Simulation summary

formula, system, theory, remark, result
In2O3 (amorphous), "O atom (bonded to 4 In; 3.57 Å from the defect) at interstitial H (charge -1; as a hydroxyl; nearest metals In at 2.6 Å, In at 2.7 Å, In at 2.8 Å, In at 2.9 Å and In at 3.0 Å)", LAK on r²SCAN geometries, "such values missed their lab check; a learned potential made the glass; metals trap two of the electrons, and in HSE06 such forms are almost never as stable as charge +1; includes a lasting rearrangement of the glass", ¹⁷O NMR quadrupolar coupling parameter C_Q 3.98 MHz
clean Ru(0001), "reaction MoO2Cl2 → MoO2Cl* + Cl* at a full inhibitor layer of acetic acid (bound by AcOH → C2H3O2* + ½ H2; 7.6 per nm²), 1.57 nm² surface unit cell, gas-phase pressure of 10 Pa", transition-state theory on optB88-vdW//r²SCAN+rVV10, "not checked against measurements; the inhibitors move aside, over an unknown barrier; with estimated vibrations", "log k_b (base 10, backward reaction, s⁻¹) at 400 °C 8.0"